First-principles data

| Crystal | Symmetry | System | Theory | Remark | Result |
|---|---|---|---|---|---|
| orthorhombic Fe2Co3Ni3 | Pmc2_1 | - | EAM (force field) | - | bulk modulus 160 GPa |
| rhombohedral Bi2RuFeO6 | R3 | - | DFT-LDA | not the ground state; doubtful: it includes the strain energy of another functional's geometry | formation energy -1.46 eV per atom |
| trigonal Ti2HfCN2 | P3m1 | - | GGA-PBE | - | density of states within about 0.4 eV of the Fermi level 0.341 states/eV per atom |
| rhombohedral Be3ZnS3Se | R3m | - | PET-OMat-S (machine-learned potential) | - | lowest optical phonon at the zone centre (negative if imaginary) 70.30 cm⁻¹ |
| GeScSbSe4 | I-4m2 | - | r2SCANh | - | calculated smallest direct gap 0.416 eV |
| hexagonal Ta7Fe6B2C6 | P6/m | - | GGA-PBE | - | magnetic moment 0.20 μB per atom |
| trigonal MoVS2Se2 | P3m1 | +2.4% biaxial strain in the (0001) plane | DFT-LDA | - | largest spin moment on one atom 0.394 μB |
| hexagonal ZrRuC | P-62m | +2.4% biaxial strain in the (11-20) plane | BLYP | - | density of states within about 0.2 eV of the Fermi level 0.480 states/eV per atom; mean in-plane stress, positive in tension 8.213 GPa |
| trigonal LaLuY2O6 | P3m1 | -2.25% biaxial strain in the (0001) plane, other dimensions held | rev-vdW-DF2 | - | calculated smallest direct gap 4.171 eV |
| hexagonal WMo3S8 | P-6m2 | -2.4% biaxial strain in the (0001) plane | TPSS | - | calculated band gap 0.99 eV |
| trigonal Ba2SrZr2SnO9 | P3m1 | +2% biaxial strain in the (0001) plane | GGA-PBE | - | strain normal to the (0001) plane -1.340 % |
| orthorhombic ZnSi2O5 | Cmcm | - | GGA-PBEsol | - | formation energy -2.35 eV per atom |
| monoclinic InGaN2 | Cm | - | MACE-MPA-0 (machine-learned potential) | - | volume 13.8 Å³ per atom |
| hexagonal CrNbSe4 | P-6m2 | - | DFT-LDA | doubtful: it includes the strain energy of another functional's geometry | formation energy -0.66 eV per atom |
| cubic SrCaScGeO6 | F-43m | - | MACE-MPA-0 (machine-learned potential) | - | volume 12.6 Å³ per atom |
| cubic calcium hafnium oxide | - | at 3 GPa | GGA-PBEsol | doubtful | hole mass (harmonic mean over directions) 1.221 m_e |